First-principles data

Calculations on SrGa3 [R-3m] with PBEsol yield a lowest q = 0 optical phonon frequency ν_opt (minus sign if imaginary) of 67.98 cm-1, a phonon-limited in-plane resistivity ρab at 300 K of 31.93 micro-ohm cm, a ρph(300 K) along c of 45.02 micro-ohm cm, a λe-ph of 0.816 and an electron MFP at 300 K of 5.102 nm.

With r2SCAN, we obtain for GaOSc₂Y [P4/mmm] a ρλ along the c-axis of 13.08 10⁻¹⁶ Ω m².

With PET-OMAD-S (machine-learned potential), we obtain for Ag₈BC₃ [Pm3̄m] a heat of formation of 1.3 eV atom⁻¹.

With PBEsol, we obtain for CSi₃ [P2/m] a lowest q = 0 optical phonon frequency ν_opt (minus sign if imaginary) of 111.3 cm-1.

With PBE0, we obtain for AlAs₃Ga₃P [P3m1] ((0001) in-plane biaxial strain of +2%, no out-of-plane cell relaxation) a calculated band gap of 2.0 eV.

Calculations on NbMoSeTe3 [P3m1] (+1.5% biaxial strain in the (0001) plane) with HSE06 yield a mean density of states in a window of roughly ±0.2 eV centred on EF of 0.144 states/eV per atom, a spin polarization around the Fermi energy of -66.77 % and a highest spin moment of any atom of 0.660 μB.

Calculations on Br₂ClI₃Rb₂Zr [Cm] with optB86b-vdW yield a cell volume per atom of 37 Å3/atom.

Calculations on TiCuAl4 [Cmmm] with PBEsol yield a θD from the mean sound velocity of 448.1 K.

Calculations on Li₃Zn [I4/mmm] (using the Pd₃Zn cell parameters) with LDA yield a mean density of states in a window of roughly ±0.2 eV centred on EF of 0.360 states/eV per atom and a mean magnitude of the group velocity on the Fermi surface of 8.504 10⁵ m/s.

Calculations on Cs₂MgS₄Si [I4̄2m] with r2SCAN yield a lowest q = 0 optical phonon frequency ν_opt (minus sign if imaginary) of 29.00 cm-1.

Calculations on MnNiPdSe₆ [P312] with rVV10 (remark: not the ground state) yield a mean density of states in a window of roughly ±0.2 eV centred on EF of 0.416 states/eV per atom, a spin polarization around the Fermi energy of 0.03 %, a modulus of rigidity (Hill average) of 22.29 GPa, an E_Hill of 58.82 GPa, a C11 of 125.0 GPa and a C12 of 44.90 GPa.

Calculations on Ba2GaAl [R3m] with optB88-vdW yield a heat of formation of -0.4 eV atom⁻¹.